DFT results

Task: estimate the PBEsol ΔSCF on r2SCAN+rVV10 geometries result for a surface Cu atom (bonded to 9 Cu, and to Al of the adsorbate; level with the adsorbate-free surface's top heavy atom; one of 2 alike) beside intact adsorbed AlMe2Cl on Cu(111) (clean surface) (adsorbed at a surface density of 1.14 × 10¹⁴ per cm²) (remark: its lab check passed, but had no case like this).
Answer: binding energy E$_b$ of the copper 2p3/2 level with respect to the Fermi energy after calibration to one experimental line 932.74 eV and Cu 2p3/2 binding energy shift relative to the substrate peak -0.07 eV